First-principles data

Ca4Au3Al (No. 25) by DFT (r2SCAN) -> free-carrier plasma energy without interband screening 3.74 eV, lowest of the three principal unscreened plasma energies 2.87 eV, lowest bulk plasmon energy 8.79 eV, Q_LSP (−ε′/ε″) at 633 nm 1.0, solar absorptance of an opaque sample 35 %, visible transmittance T_vis at a film thickness of 10 nm 50 %
SrPd4Bi2 (No. 136) by DFT (r2SCAN) -> V_zz(Sr) 1.53 ×10²¹ V/m², EFG asymmetry parameter η at the Sr site 0.91, abs(C_Q) for Sr 11.3 MHz, maximum strontium nuclear quadrupole resonance (NQR) frequency 1.74 MHz, V_zz(Pd) -1.95 ×10²¹ V/m², EFG asymmetry parameter η at the Pd site 0.31
Gd3Sc5O12 (No. 230) by DFT (r2SCAN) -> mean Bader basin volume V_Bader of Gd 14.5 Å3, mean Bader basin volume V_Bader of Sc 9.2 Å3, mean Bader basin volume V_Bader of O 14.7 Å3
PdPtIn (No. 12) by DFT (r2SCAN) -> mean imaginary part of the interband dielectric function from 800 to 2500 nm 27